DFT results

rutile SnO2 (P42/mnm), Co on Sn's site, charge +1, spin 1, about C2v symmetry, nucleus: Co with 6 O at 1.81 to 1.99 Å, part of the defect and with the most spin by PBEsol on HSE06 geometries (remark: transition-metal guests' couplings missed their lab check; the ground state is unsure; another electronic state than HSE06's; not a gapped ground state in this method; the orbital term is left out, and may be large) → isotropic HFC a$_{iso}$ for cobalt-59 -84.9 MHz, ⁵⁹Co dipolar hyperfine term A$_{dip}$ (A$_{∥}$ = A$_{iso}$ + 2A_dip) -40.2 MHz
diamond (C), substitutional Co dopant, charge -2, spin 3/2, about Td symmetry, nucleus: Co with 4 C at 1.78 Å, part of the defect and with the most spin by r2SCAN on HSE06 geometries (remark: transition-metal guests' couplings missed their lab check; the orbital term is left out, and may be large; in a test radical the isotropic part was over 25% off the all-electron value) → isotropic HFC a$_{iso}$ for cobalt-59 -39.4 MHz, ⁵⁹Co dipolar hyperfine term A$_{dip}$ (A$_{∥}$ = A$_{iso}$ + 2A_dip) 0.00 MHz
bixbyite In$_{2}$O$_{3}$, Co on the In site, charge -1, spin 3/2, on the In site with 6 O at a mean 2.19 Å, about C2 symmetry, nucleus: Co with 6 O at 2.09 to 2.24 Å, part of the defect and with the most spin by DD-PBE0 on HSE06 geometries (remark: transition-metal guests' couplings missed their lab check; the orbital term is left out, and may be large) → isotropic HFC a$_{iso}$ for cobalt-59 -163 MHz, ⁵⁹Co dipolar hyperfine term A$_{dip}$ (A$_{∥}$ = A$_{iso}$ + 2A_dip) -8.75 MHz